DFT results

Task: estimate the PBE0-D3(BJ)/SMD//B3LYP-D4 result for H3O⁺-assisted cleavage of the Ti–N bond in TiF3-NHTi(OH)3 (a model cluster for the oxidized titanium nitride surface) by HF in water (reactants plus 3 explicit H2O, preformed etchant complex conc. 1 M, incoming group attaches to the metal first) (remark: this method missed its lab check; the change with temperature is unreliable; the metal has fewer neighbors than in many solids, so may react far more easily than its film; the metal may hold too few waters; ωB97M-V's barriers on metals are below measured ones; forms with a further bridge, which can be much lower, were left out).
Answer: log₁₀(k_TST/s⁻¹) per bond (80 °C, [preassociated etchant] = 1 M) 7.2

Q: What does ωB97M-V/C-PCM//B3LYP-D4 give for the aqueous cleavage of the Si-O bond of Si(OH)F2-OSiH3 (a cluster model of SiO2) by H3PO4 with H3O⁺ (3 further explicit waters, etchant at 1 mol/L, its parts already together, associative path) (remark: this method missed its lab check; the change with temperature is unreliable)?
A: The log₁₀(k_TST/s⁻¹) per bond (80 °C, [preassociated etchant] = 1 M) is -1.0 and the log₁₀(k_TST/s⁻¹) per bond (160 °C, [preassociated etchant] = 1 M) is -0.5.